Simulation summary

* Ruddlesden–Popper Nb2SrLi2O7 [I4/mmm, tetragonal]: PBE ΔH_f -2.68 eV atom⁻¹
* cubic BiTlCs2Br6 [Fm-3m, cubic]: LDA (remark: doubtful: it includes the strain energy of another functional's geometry) ΔH_f -1.40 eV atom⁻¹